{"compound": "Sr2MgAu3Al4", "space_group": "P-4m2", "system": "neutral v_Al defect (site 2 of 3), 30 atoms per supercell, pure elements as reference", "method": "PBEsol", "formation energy [eV]": 1.67}
{"compound": "ordered MoS1.5Te0.5", "space_group": "C2/m", "system": "neutral Mo_Te defect, 24 atoms per supercell, pure elements as reference", "method": "LDA", "remark": "doubtful: it includes the strain energy of another functional's geometry", "formation energy [eV]": 4.75}
{"compound": "ZrTi2VN4", "space_group": "F222", "system": "neutral Ti_V defect, 32 atoms per supercell, pure elements as reference", "method": "SevenNet-0 (machine-learned potential)", "formation energy [eV]": -1.74}
{"compound": "ZrAuGe2", "space_group": "C2/m", "system": "neutral Au_Ge defect (next to 4 Au and 4 Zr), 32 atoms per supercell, pure elements as reference", "method": "HSE06", "remark": "doubtful: it includes the strain energy of another functional's geometry", "formation energy [eV]": 0.38}
{"compound": "Si9C", "space_group": "I-4", "system": "neutral H interstitial, 30-atom cell, Si-rich", "method": "HSE06", "remark": "doubtful: it includes the strain energy of another functional's geometry", "formation energy [eV]": 1.82}
{"compound": "Zn3GaAl12", "space_group": "P4/mmm", "system": "neutral Ga_Al defect (site 5 of 5), 32 atoms per supercell, pure elements as reference", "method": "PBEsol", "formation energy [eV]": 0.06}
{"compound": "InGaPAs", "space_group": "P-4m2", "system": "neutral As_P defect (next to 4 Ga), 32 atoms per supercell, pure elements as reference", "method": "r²SCAN+D3(BJ)-ATM", "formation energy [eV]": 0.03}
{"compound": "Zr4InGeN2", "space_group": "P-6m2", "system": "neutral N interstitial, 32-atom cell, from the pure elements", "method": "HSE06", "remark": "doubtful: it includes the strain energy of another functional's geometry", "formation energy [eV]": 0.51}
{"compound": "Mg14AgIn", "space_group": "P4/mmm", "system": "neutral v_Mg defect (site 3 of 5), 32 atoms per supercell, pure elements as reference", "method": "PET-OMAD-S (machine-learned potential)", "formation energy [eV]": 0.57}
{"compound": "ZrPd2Si2", "space_group": "Cmc2_1", "system": "neutral v_Zr defect, 30 atoms per supercell, pure elements as reference", "method": "optB88-vdW", "remark": "doubtful: it includes the strain energy of another functional's geometry", "formation energy [eV]": 3.02}
{"compound": "Ta4Nb3V", "space_group": "P4/mmm", "system": "neutral Nb_V defect, 32 atoms per supercell, pure elements as reference", "method": "PBEsol", "formation energy [eV]": -0.02}
{"compound": "InGa2N2As", "space_group": "P3m1", "system": "neutral As_In defect (site 1 of 2), 48 atoms per supercell, pure elements as reference", "method": "r²SCAN", "remark": "doubtful", "formation energy [eV]": 2.95}
{"compound": "ordered Sn0.1875Ge0.1875Si0.625", "space_group": "Cm", "system": "neutral v_Sn defect (next to 3 Ge and 1 Sn), 32 atoms per supercell, pure elements as reference", "method": "PBEsol", "formation energy [eV]": 1.88}
{"compound": "Fe6Al2B", "space_group": "P-62m", "system": "neutral Fe-on-Al antisite, 27-atom cell, from the pure elements", "method": "MACE-MPA-0 (machine-learned potential)", "formation energy [eV]": 0.98}
{"compound": "Sc4SbS2", "space_group": "P2_1/m", "system": "neutral v_Sb defect, 28 atoms per supercell, pure elements as reference", "method": "r²SCAN", "formation energy [eV]": 3.56}
{"compound": "RbVSe2", "space_group": "Fddd", "system": "neutral Se vacancy, 32-atom cell, from the pure elements", "method": "PET-OMat-S (machine-learned potential)", "formation energy [eV]": 3.37}
{"compound": "Pt4Au5", "space_group": "I4/mmm", "system": "neutral Au vacancy (next to 6 Au and 6 Pt), 27-atom cell, Pt-rich", "method": "PET-OMat-S (machine-learned potential)", "formation energy [eV]": 0.97}
{"compound": "Sr4Fe3IrSi4", "space_group": "P-4m2", "system": "neutral Fe vacancy (site 3 of 3), 24-atom cell, from the pure elements", "method": "PET-OMat-S (machine-learned potential)", "formation energy [eV]": 1.09}
{"compound": "CuZn2Al", "space_group": "I4/mmm", "system": "neutral Zn vacancy, 36-atom cell, from the pure elements", "method": "r²SCAN", "formation energy [eV]": 0.42}
{"compound": "Hf3ZrIn3", "space_group": "P63/m", "system": "neutral B interstitial, 28-atom cell, from the pure elements", "method": "r²SCAN", "formation energy [eV]": -1.42}
{"compound": "Mo3S3Se2Te", "space_group": "P1", "system": "neutral O interstitial, 36-atom cell, from the pure elements", "method": "r²SCAN+D3(BJ)", "formation energy [eV]": 1.19}
{"compound": "WMo3STe7", "space_group": "Cm", "system": "neutral v_Te defect (site 1 of 7), 24 atoms per supercell, pure elements as reference", "method": "rVV10", "formation energy [eV]": 2.50}
{"compound": "TiTa2NbMo4", "space_group": "R-3m", "system": "neutral Ti_Ta defect, 32 atoms per supercell, pure elements as reference", "method": "r²SCAN+SOC", "formation energy [eV]": 0.42}
{"compound": "TaW3N4", "space_group": "Pmm2", "system": "neutral v_N defect (site 3 of 4), 32 atoms per supercell, pure elements as reference", "method": "r²SCAN", "formation energy [eV]": 1.43}